With CHGNet 0.3.0 (machine-learned potential), we obtain for NbO$_{10}$Ta$_3$ (Amm2) (ε_[100] = +1.5%, uniaxial) a volume of 18.2 Å³ per atom.

With PBE, we obtain for cubic spinel Cd$_2$O$_4$Sn a bulk modulus of 125 GPa.

With LDA, we obtain for C$_7$GeSn$_2$ (Imm2) a density of states within about 0.2 eV of the Fermi level of 0.132 states/eV per atom.

Calculations on CoHg3O4 (Cm) with r2SCAN yield a calculated band gap of 0.00 eV.

With PBEsol, we obtain for B$_2$Fe$_4$MnP (I4/mcm) (-4.5% (100) biaxial strain, out-of-plane dimension fixed) a density of states within about 0.4 eV of the Fermi level of 0.954 states/eV per atom, a spin polarisation near the Fermi level of -13.02 %, a largest spin moment on one atom of 1.416 μB, an energy relative to the unstrained cell of 66.11 meV/atom and a mean in-plane stress, positive in tension of -27.08 GPa.

With PBE+D4, we obtain for BiInO2S (I4mm) (remark: doubtful: it includes the strain energy of another functional's geometry) a formation energy of -1.02 eV per atom.

With PBE, we obtain for Bi$_2$Pd$_2$SrZr (R3m) (ε_[1-100] = -0.5%, uniaxial) (remark: doubtful: so small a gap may close between the k-points) a calculated band gap of 0.02 eV.

Calculations on GdScFe4 (F-43m) (at 12 GPa) with MACE-MPA-0 (machine-learned potential) (remark: not the ground state) yield a volume of 14.0 Å³ per atom.